Computed values

| compound | symmetry | theory | remark | E_f [eV/atom] |
|---|---|---|---|---|
| In2HfSe3 | P21/m, #11 | DFT-LDA | doubtful: it includes the strain energy of another functional's geometry | -0.73 |
| Co3Si2Ge | P-3m1, #164 | PET-OMat-S (machine-learned potential) | - | -0.26 |
| Zr2WVC4 | R3m, #160 | N12 | doubtful: it includes the strain energy of another functional's geometry | -0.46 |
| LaZnAs2 | P4/nmm, #129 | GAM | doubtful: it includes the strain energy of another functional's geometry | -0.40 |